As₂BiGa₄P [P-42m, tetragonal] | LDA | energy of mixing from Ga4As3Bi and Ga4P3Bi in the P-43m structure: 2.683 meV/atom